DFT results

compound, case, theory, remark, result
a-InGaZnO4 at a low density of 4.75 g/cm³, "In atom (bonded to 4 O; to 5 O without the defect; 3.73 Å from the defect) at an O vacancy holding two H (charge +2; as one H on metal and a hydroxyl; the missing O was bonded to 1 In, 1 Ga and 1 Zn; nearest metals Ga at 1.8 Å, In at 2.1 Å, Zn at 2.6 Å, Ga at 3.1 Å and Zn at 3.8 Å)", LAK on r2SCAN geometries, "such values missed their lab check, which had only other elements; a learned potential made the glass; the sign means little, as η is near 1", quadrupole coupling C_Q of ¹¹⁵In -292 MHz
amorphous 2:1:1 indium-gallium-zinc oxide, "In atom (bonded to 5 O; 2.59 Å from the defect) at an O vacancy (charge 0; the missing O was bonded to 3 In and 1 Zn; nearest metals Zn at 1.7 Å, In at 1.8 Å, In at 2.2 Å, In at 2.6 Å and Zn at 3.5 Å)", LAK on r2SCAN geometries, "such values missed their lab check, which had only other elements; a learned potential made the glass", quadrupole coupling C_Q of ¹¹⁵In 389 MHz
amorphous 4:1:1 indium-gallium-zinc oxide, "In atom (neighbours O at 2.09, 2.14, 2.23, 2.28 and 2.29 Å; H at 2.02 Å; nearest metal Zn at 3.14 Å; 2.02 Å from the defect) at an O vacancy holding one H (charge +1; as H on metal; the missing O was bonded to 3 In and 1 Ga; nearest metals In at 2.2 Å, In at 2.2 Å, In at 2.3 Å, Ga at 2.4 Å and In at 3.1 Å)", LAK on r2SCAN geometries, "such values missed their lab check, which had only other elements; a learned potential made the glass", quadrupole coupling C_Q of ¹¹⁵In 209 MHz; field-gradient asymmetry η 0.29
amorphous In-Ga-Zn oxide (In:Ga:Zn = 3:1:2), "In atom (bonded to 6 O; 3.42 Å from the defect) at interstitial H (charge -1; as H on metal; nearest metals Ga at 1.6 Å, In at 2.2 Å, Zn at 3.2 Å, Zn at 3.3 Å and Zn at 3.3 Å)", HSE06 on r2SCAN geometries, "such values missed their lab check, which had only other elements; a learned potential made the glass; usually not the lowest form at this charge", quadrupole coupling C_Q of ¹¹⁵In -192 MHz
amorphous 2:2:1 indium-gallium-zinc oxide, "In atom (with a share of the trapped electrons; neighbours O at 2.08, 2.28, 2.32 and 2.46 Å; nearest metal Zn at 2.61 Å; 3.8 Å from the defect) at interstitial H (charge -1; as a hydroxyl; nearest metals Zn at 2.4 Å, In at 2.7 Å, In at 2.8 Å, Ga at 2.9 Å and In at 3.1 Å)", HSE06 on r2SCAN geometries, "such values missed their lab check, which had only other elements; a learned potential made the glass; metals trap two of the electrons, and in HSE06 such forms are almost never as stable as charge +1", quadrupole coupling C_Q of ¹¹⁵In -355 MHz; field-gradient asymmetry η 0.51
amorphous 5:1:3 indium-gallium-zinc oxide, "In atom (bonded to 5 O; 3.90 Å from the defect) at interstitial H (charge +1; as a hydroxyl; nearest metals Zn at 2.4 Å, In at 2.7 Å, In at 2.9 Å, In at 2.9 Å and In at 2.9 Å)", r2SCAN, "such values missed their lab check, which had only other elements; a learned potential made the glass; includes a lasting rearrangement of the glass", quadrupole coupling C_Q of ¹¹⁵In -302 MHz; field-gradient asymmetry η 0.12
amorphous In-Ga oxide (In:Ga = 1:1), "In atom (bonded to 6 O at 2.07 to 2.52 Å), defect-free, quenched sample 2", r2SCAN, "such values missed their lab check, which had only other elements; a learned potential made the glass", quadrupole coupling C_Q of ¹¹⁵In 150 MHz; field-gradient asymmetry η 0.09
amorphous In2O3, "In atom (bonded to 5 O at 2.06 to 2.28 Å) (the lower in coupling of 2 such), defect-free, quenched sample 4", r2SCAN, "such values missed their lab check, which had only other elements; a learned potential made the glass", quadrupole coupling C_Q of ¹¹⁵In -92 MHz; field-gradient asymmetry η 0.84
amorphous 4:2:3 indium-gallium-zinc oxide, "In atom (bonded to 6 O; 3.97 Å from the defect) at an O vacancy holding two H (charge 0; as two H on metals; the missing O was bonded to 3 In and 1 Zn; nearest metals Zn at 2.1 Å, In at 2.2 Å, In at 2.3 Å, In at 2.5 Å and Zn at 3.1 Å)", r2SCAN, "such values missed their lab check, which had only other elements; a learned potential made the glass", quadrupole coupling C_Q of ¹¹⁵In -115 MHz; field-gradient asymmetry η 0.82
amorphous 10:1:1 indium-gallium-zinc oxide, "In atom (bonded to 4 O and 1 H; to 5 O without the defect; 2.15 Å from the defect) at an O vacancy holding one H (charge +1; as H on metal; the missing O was bonded to 2 In, 1 Ga and 1 Zn; nearest metals In at 2.1 Å, Zn at 2.2 Å, In at 2.2 Å, Ga at 2.4 Å and In at 3.6 Å)", LAK on r2SCAN geometries, "such values missed their lab check, which had only other elements; a learned potential made the glass", quadrupole coupling C_Q of ¹¹⁵In 278 MHz
amorphous ternary oxide containing indium and gallium in a mole ratio of 3 to 1, "In atom (neighbours O at 2.11, 2.14, 2.15, 2.21, 2.34 and 2.40 Å; nearest metal In at 3.24 Å; 2.05 Å from the defect) at an O vacancy (charge +2; the missing O was bonded to 2 In and 1 Ga; nearest metals In at 2.1 Å, Ga at 2.4 Å, In at 2.8 Å, In at 3.1 Å and In at 3.5 Å)", LAK on r2SCAN geometries, "such values missed their lab check, which had only other elements; a learned potential made the glass; includes a lasting rearrangement of the glass", quadrupole coupling C_Q of ¹¹⁵In 127 MHz; field-gradient asymmetry η 0.65
amorphous 2:1:3 indium-gallium-zinc oxide, "In atom (bonded to 6 O; 2.88 Å from the defect) at interstitial H (charge -1; as a hydroxyl; nearest metals Zn at 2.5 Å, Zn at 2.6 Å, In at 2.7 Å, In at 2.9 Å and Zn at 2.9 Å)", HSE06 on r2SCAN geometries, "such values missed their lab check, which had only other elements; a learned potential made the glass; it may ionize in a larger cell; metals trap two of the electrons, and in HSE06 such forms are almost never as stable as charge +1", quadrupole coupling C_Q of ¹¹⁵In 124 MHz
amorphous 2:1:2 indium-gallium-zinc oxide, "In atom (bonded to 5 O at 2.08 to 2.17 Å), defect-free, melt-quenched sample 2", r2SCAN with semicore states, "such values missed their lab check, which had only other elements; a learned potential made the glass", quadrupole coupling C_Q of ¹¹⁵In 217 MHz
amorphous 1:1:2 indium-gallium-zinc oxide, "In atom (bonded to 4 O and 1 H; to 5 O without the defect; 1.90 Å from the defect) at an O vacancy holding one H (charge +1; as H on metal; the missing O was bonded to 2 In and 2 Zn; nearest metals Zn at 1.9 Å, In at 2.1 Å, In at 2.5 Å, Zn at 3.0 Å and Ga at 3.4 Å)", r2SCAN, "such values missed their lab check, which had only other elements; a learned potential made the glass", quadrupole coupling C_Q of ¹¹⁵In 152 MHz; field-gradient asymmetry η 0.73
amorphous 3:2:1 indium-gallium-zinc oxide, "In atom (bonded to 5 O; 3.16 Å from the defect) at interstitial H (charge -1; as a hydroxyl; nearest metals Ga at 2.3 Å, Zn at 2.5 Å, Ga at 2.6 Å, In at 2.8 Å and In at 2.8 Å)", LAK on r2SCAN geometries, "such values missed their lab check, which had only other elements; a learned potential made the glass; metals trap two of the electrons, and in HSE06 such forms are almost never as stable as charge +1; includes a lasting rearrangement of the glass", quadrupole coupling C_Q of ¹¹⁵In -102 MHz
amorphous ternary oxide containing indium and gallium in a mole ratio of 2 to 1, "In atom (bonded to 6 O; 3.07 Å from the defect) at interstitial H (charge -1; as a hydroxyl; nearest metals In at 2.4 Å, In at 2.6 Å, In at 2.7 Å, In at 2.8 Å and Ga at 3.1 Å)", r2SCAN, "such values missed their lab check, which had only other elements; a learned potential made the glass; metals trap two of the electrons, and in HSE06 such forms are almost never as stable as charge +1", quadrupole coupling C_Q of ¹¹⁵In -203 MHz; field-gradient asymmetry η 0.10
amorphous ternary oxide containing indium and zinc in a mole ratio of 5 to 1, "In atom (bonded to 6 O; 2.65 Å from the defect) at interstitial H (charge +1; as a hydroxyl; nearest metals In at 2.6 Å, In at 2.7 Å, In at 2.7 Å, In at 2.8 Å and In at 3.0 Å)", r2SCAN, "such values missed their lab check, which had only other elements; a learned potential made the glass", quadrupole coupling C_Q of ¹¹⁵In -86 MHz; field-gradient asymmetry η 0.69
amorphous 1:2:1 indium-gallium-zinc oxide, "In atom (bonded to 6 O; 3.77 Å from the defect) at interstitial H (charge -1; as H on metal; nearest metals Zn at 1.6 Å, Ga at 1.8 Å, In at 3.1 Å, Ga at 3.2 Å and Ga at 3.2 Å)", LAK on r2SCAN geometries, "such values missed their lab check, which had only other elements; a learned potential made the glass; usually not the lowest form at this charge", quadrupole coupling C_Q of ¹¹⁵In 94 MHz
amorphous 5:1:6 indium-gallium-zinc oxide, "In atom (bonded to 5 O; 3.60 Å from the defect) at an O vacancy (charge +2; the missing O was bonded to 2 In and 1 Zn; nearest metals Zn at 2.1 Å, In at 2.4 Å, In at 2.4 Å, Zn at 3.0 Å and In at 3.3 Å)", LAK on r2SCAN geometries, "such values missed their lab check, which had only other elements; a learned potential made the glass; includes a lasting rearrangement of the glass", quadrupole coupling C_Q of ¹¹⁵In 168 MHz
amorphous ternary oxide containing indium and zinc in a mole ratio of 1 to 3, "In atom (bonded to 6 O; 3.43 Å from the defect) at interstitial H (charge -1; as H on metal; nearest metals Zn at 1.8 Å, Zn at 1.9 Å, In at 2.1 Å, Zn at 2.9 Å and Zn at 3.0 Å)", HSE06 on r2SCAN geometries, "such values missed their lab check, which had only other elements; a learned potential made the glass; usually not the lowest form at this charge; the sign means little, as η is near 1", quadrupole coupling C_Q of ¹¹⁵In 172 MHz
amorphous ternary oxide containing indium and zinc in a mole ratio of 1 to 1, "In atom (bonded to 5 O and 1 H; to 6 O without the defect; 2.36 Å from the defect) at an O vacancy holding two H (charge +2; as one H on metal and a hydroxyl; the missing O was bonded to 4 In; nearest metals In at 2.0 Å, In at 2.1 Å, In at 2.4 Å, In at 2.6 Å and In at 3.5 Å)", LAK on r2SCAN geometries, "such values missed their lab check, which had only other elements; a learned potential made the glass", quadrupole coupling C_Q of ¹¹⁵In 235 MHz
amorphous ternary oxide containing indium and zinc in a mole ratio of 1 to 2, "In atom (bonded to 6 O; 2.64 Å from the defect) at interstitial H (charge +1; as a hydroxyl; nearest metals Zn at 2.5 Å, Zn at 2.6 Å, In at 2.6 Å, In at 2.6 Å and Zn at 2.8 Å)", r2SCAN, "such values missed their lab check, which had only other elements; a learned potential made the glass", quadrupole coupling C_Q of ¹¹⁵In -86 MHz; field-gradient asymmetry η 0.57